Computed values

Rb2Pt3Se2S2 (Cmmm, no. 65), 2:2 superlattice
functional: DFT (r2SCAN)
electron band mass: 0.79 m_e

Ba2SrMgSe2S2 (Pm, no. 6), 1:1 superlattice
functional: DFT (r2SCAN)
electron band mass: 0.45 m_e

HfO2 (Pmn21)
functional: DFT-PBEsol
remark: doubtful
electron band mass: 1.13 m_e

Cd2MgSe2Te (Imm2)
functional: DFT-PBEsol
electron band mass: 0.10 m_e

RbScSeS (Pm, no. 6), 1:1 superlattice
functional: DFT (r2SCAN)
electron band mass: 0.78 m_e

RbTlF2 (Pmmn), 2 + 2 superlattice
functional: DFT (LDA)
remark: doubtful
electron band mass: 0.55 m_e

PtGeSe (P2_13, no. 198)
functional: GLLB-SC
electron band mass: 0.24 m_e

SrSnN2 (I-42d, no. 122)
functional: GLLB-SC
electron band mass: 0.29 m_e

La4Se3S3 (Pm, no. 6), 1:1 superlattice
functional: PBEsol+D3(BJ)
electron band mass: 0.53 m_e

MgCdZnHgSe4 (Pmm2, no. 25), 1:1 superlattice
functional: GLLB-SC
electron band mass: 0.11 m_e

Ca2Mg2TaNbN6 (C2, no. 5), 1:1 superlattice
functional: DFT (r2SCAN)
electron band mass: 0.61 m_e

RbBaP (F-43m, no. 216)
functional: TASK
electron band mass: 1.09 m_e

LaCl2I (P2_1/m, no. 11)
functional: DFT-PBEsol
remark: doubtful
electron band mass: 3.81 m_e

PtGeTe (P213)
functional: DFT-PBEsol
remark: doubtful: the gap is so narrow that the bands may be inverted
electron band mass: 1.04 m_e

LaAgCdP2 (P3m1, no. 156)
functional: hybrid DFT (HSE06)
electron band mass: 0.38 m_e

AgAuAl2S4 (P3m1), 2 + 2 superlattice
functional: DFT (r2SCAN)
electron band mass: 0.50 m_e

Ge2HfZrO6 (Pm, no. 6), 1:1 superlattice
functional: DFT (r2SCAN)
remark: doubtful
electron band mass: 0.86 m_e

AgAuP2O4 (Pm), 1 + 1 superlattice
functional: r2SCAN+D3(BJ)
electron band mass: 0.78 m_e

GeSSe (C2/m, no. 12)
functional: SCAN+rVV10
electron band mass: 0.55 m_e

cubic calcium metagermanate perovskite (Pm-3m, no. 221)
functional: HLE17
electron band mass: 0.21 m_e

K2ScInO4 (P-3m1, no. 164), 1:1 superlattice
functional: DFT-PBEsol
electron band mass: 0.46 m_e

Sr2SiGeO6 (P4/mmm, no. 123), 1:1 superlattice
functional: BEEF-vdW
electron band mass: 0.20 m_e

BaSrC4 (C2/m, no. 12), 2:2 superlattice
functional: DFT (r2SCAN)
electron band mass: 0.56 m_e

ReGaSi (P4/nmm, no. 129)
functional: hybrid DFT (HSE06)
electron band mass: 0.48 m_e

MgZnC (F-43m, no. 216), 1:1 superlattice
functional: mTASK
electron band mass: 0.09 m_e

hexagonal lanthanum oxide (P-3m1, no. 164)
functional: DFT (r2SCAN)
electron band mass: 1.34 m_e

CuAgAl2O4 (R-3m, no. 166), 1:1 superlattice
functional: mBJ
electron band mass: 0.94 m_e

CsAuTe (Cmcm, no. 63)
functional: DFT-PBEsol
electron band mass: 0.45 m_e

CdHgMg4S2Te3Se (Cm, no. 8), 1:1 superlattice
functional: DFT-PBEsol
electron band mass: 0.11 m_e

Ag2AlGaS4 (P3m1, no. 156), 1:1 superlattice
functional: hybrid DFT (HSE06)
electron band mass: 0.36 m_e

fergusonite lutetium tantalate (C2/c, no. 15)
functional: DFT-PBEsol
electron band mass: 1.52 m_e

LaBr2I (P2_1/m, no. 11)
functional: DFT (r2SCAN)
remark: doubtful
electron band mass: 6.27 m_e